Simulation summary

formula  space group  system  theory  remark  result
Pd6Cu2B  Fm-3m, No. 225  +3% biaxial strain in the (001) plane  DFT (r2SCAN)  -  reflectance at 589 nm 63.83 %; refractive index at 589 nm 2.085; extinction coefficient at 589 nm 3.679; extinction coefficient at 193 nm 1.481
W2RuCo3  R-3m, No. 166  on the lattice of Nb2RuCo3  DFT-PBEsol  -  reflectance at 589 nm 64.45 %; refractive index at 589 nm 3.145; extinction coefficient at 589 nm 4.267; refractive index at 193 nm 1.064; extinction coefficient at 193 nm 2.536
Cu2SnAs2  I-42d, No. 122  on the lattice of Cu2GeAs2  DFT (r2SCAN)  -  reflectance at 589 nm 50.63 %; refractive index at 589 nm 5.210; extinction coefficient at 589 nm 1.909; refractive index at 193 nm 1.544; extinction coefficient at 193 nm 2.306
ordered Hf0.5Zr0.5SiO4  P-42m, No. 111  -  HSE06+BSE  -  reflectance at 589 nm 13.07 %; refractive index at 589 nm 2.132
Y4LuP5  I4/m, No. 87  +3% biaxial strain in the (001) plane  DFT (r2SCAN)  -  reflectance at 589 nm 36.86 %; refractive index at 589 nm 3.432; extinction coefficient at 589 nm 1.450; refractive index at 193 nm 1.838; extinction coefficient at 193 nm 2.150
TiVCr2N4  Pmmm, No. 47  at 2 GPa  DFT-PBEsol  doubtful  reflectance at 589 nm 55.94 %; refractive index at 589 nm 2.190; extinction coefficient at 589 nm 3.115; refractive index at 193 nm 2.292; extinction coefficient at 193 nm 1.933
CaBi2NbO6  R3, No. 146  -  DFT (r2SCAN)  -  reflectance at 589 nm 14.49 %; refractive index at 589 nm 2.088; extinction coefficient at 589 nm 0.481; refractive index at 193 nm 2.098; extinction coefficient at 193 nm 1.781
TiNb2MoO6  R3, No. 146  -  DFT-PBEsol  -  reflectance at 589 nm 45.12 %; refractive index at 589 nm 2.909; extinction coefficient at 589 nm 2.434; refractive index at 193 nm 2.042; extinction coefficient at 193 nm 0.946